First-principles data

| Formula | System | Functional | Remark | Result |
|---|---|---|---|---|
| an adlayer of CHC on Al/Rh-terminated RhAl(110) | 1.01 nm² cell | r2SCAN+rVV10//rev-vdW-DF2 | not checked against measurements; the surface itself rearranges; at best metastable in rev-vdW-DF2 | integral formation energy per adsorbate at 10.9 nm⁻², CH$_{4}$(g)/H$_{2}$(g) references 4.56 eV |
| (CH$_{3}$)$_{3}$CN adlayer on the Si-terminated NbSi$_{2}$(10$\bar{1}$2) surface | A = 2.05 nm² | rev-vdW-DF2 | not checked against measurements | mean formation energy per adsorbate at 3.9 per nm², referenced to CH$_{4}$(g), NH$_{3}$(g) and H$_{2}$(g) 2.14 eV |
| N(CH$_{3}$)$_{2}$ adlayer on the Si-terminated IrSi(011) surface (axes b < a < c) | A = 1.57 nm² | rev-vdW-DF2 | not checked against measurements | mean formation energy per adsorbate at 0.6 per nm², referenced to CH$_{4}$(g), NH$_{3}$(g) and H$_{2}$(g) 0.75 eV; mean formation energy per adsorbate at 1.3 per nm², referenced to CH$_{4}$(g), NH$_{3}$(g) and H$_{2}$(g) 0.75 eV; mean formation energy per adsorbate at 1.9 per nm², referenced to CH$_{4}$(g), NH$_{3}$(g) and H$_{2}$(g) 0.74 eV; mean formation energy per adsorbate at 2.5 per nm², referenced to CH$_{4}$(g), NH$_{3}$(g) and H$_{2}$(g) 0.73 eV; mean formation energy per adsorbate at 3.2 per nm², referenced to CH$_{4}$(g), NH$_{3}$(g) and H$_{2}$(g) 0.75 eV; mean formation energy per adsorbate at 3.8 per nm², referenced to CH$_{4}$(g), NH$_{3}$(g) and H$_{2}$(g) 0.77 eV |
| adlayer of Cp on N-terminated ε-TaN(10-11) | A = 1.96 nm² | RPBE//rev-vdW-DF2 | not checked against measurements; a forced packing, past saturation | integral formation energy per adsorbate at 4.1 nm⁻², CH$_{4}$(g)/H$_{2}$(g) references 6.53 eV |